Computed values

## ordered Sn$_{0.8}$Ge$_{0.2}$Te (No. 166)
r2SCAN results
C$_{44}$: 50.11 GPa
Poisson's ratio (Hill): 0.208
polycrystalline longitudinal elastic wave velocity v$_{l}$: 3.760 km s⁻¹
shear sound speed (polycrystalline): 2.283 km s⁻¹
elastic Debye temperature θ$_{D}$: 238.7 K
experimental value: Sn0.8Ge0.2Te (alloy, NaCl type, Fm-3m): Debye temperature = 130 K (powder, effective value for Sn atoms, cubic phase, p-type, Mössbauer recoilless fraction)

## Ca2Ga4Se3S5 (Pm)
r2SCAN results
remark: doubtful
orientationally averaged effective hole mass (harmonic average): 0.735 m₀

## AgInGa$_{4}$Te$_{2}$S$_{2}$Se$_{4}$ (No. 3)
HSE06 results
formation enthalpy: -0.59 eV per atom

## SrH$_{2}$CdO$_{2}$Cl$_{2}$ (No. 156)
rev-vdW-DF2 results
atomic volume: 16.6 Å^3/atom